Computed values

| crystal | symmetry | system | theory | result |
|---|---|---|---|---|
| Sn2NaCsSb2 | P3m1 | - | r²SCAN+rVV10 | density 4.93 g/cm3; E_hull (compound itself excluded from the hull) 9 meV/atom; cohesive energy (E_coh) 2.78 eV atom⁻¹ |
| half-Heusler MgLiSb | - | - | hybrid DFT (HSE06) | calculated band gap 1.66 eV |
| MoNb2Se | P4/nmm | spin-orbit: if heavy | r²SCAN with the coupling to phonons | γ (r2SCAN, with SOC correction if any) 13.46 mJ/(mol K²) |
| SrZn2(AsO4)2 | P21/c | - | DFT (r2SCAN) | compression modulus 63 GPa |